DFT results

2H beta-GaSe by strained cells' levels (r2SCAN, without spin-orbit coupling) => electron deformation potential 4.9 eV